surface-hydroxylated m-HfO₂(1̄11) (2.3 OH_t and 2.3 OH_br per nm²), O atom (in H2O2Zr; bonded to H and Zr, and to Hf of the surface) of the adsorbed product of the step O-H* + O-Zr(OH)3* → (O)2Zr(OH)2* + H2O (earlier: ZrCl4 binds at O-H and loses Cl as HCl, then H2O replaces the grafted group's Cl with OH, releasing HCl (three times)), surface coverage 0.76 nm⁻²; HSE06 ΔSCF on r2SCAN+rVV10 geometries (remark: its lab check passed, but had no case like this; the product may have lower forms); EB(O 1s) (adsorbate-free surface E_vac = 0, calibrated to one experimental line) 537.23 eV; ΔBE(O 1s) vs. the substrate peak 2.04 eV
(101)-oriented α-cristobalite SiO₂ with a single-silanol surface concentration of 4.9 × 10¹⁴ cm⁻², surface O atom (bonded to Si, and to Mg of the adsorbate; 0.3 Å below the adsorbate-free surface's top heavy atom) beside the adsorbed product of the step O-Mg(EtCp)* + O3 → O-Mg(EtCpO3)* (earlier: Mg(EtCp)2 binds at O-H and loses EtCp as EtCpH), surface coverage 0.61 nm⁻²; PBEsol ΔSCF on r2SCAN+rVV10 geometries (remark: its lab check passed, but had no case like this; the product may have lower forms); EB(O 1s) (adsorbate-free surface E_vac = 0, calibrated to one experimental line) 535.82 eV; ΔBE(O 1s) vs. the substrate peak -2.12 eV
α-Al₂O₃ (0001) (hydroxylated, bridging OH: 15.3 nm⁻²), surface O atom (bonded to H and 2 Al, and to Ir of the adsorbate; donating an H bond to O; 0.1 Å above the adsorbate-free surface's top heavy atom; one of 2 alike) beside the adsorbed product of the step O-H* + Ir(acac)3 → O-Ir(acac)2* + Hacac, surface coverage 0.73 nm⁻²; HSE06 ΔSCF on r2SCAN+rVV10 geometries (remark: its lab check passed, but had no case like this; the product may have lower forms); EB(O 1s) (adsorbate-free surface E_vac = 0, calibrated to one experimental line) 536.09 eV; ΔBE(O 1s) vs. the substrate peak 1.94 eV